DFT results

amorphous Se0.66Ge0.21As0.13 by r²SCAN (remark: a learned potential made the glass) -> low-frequency dielectric constant 8.88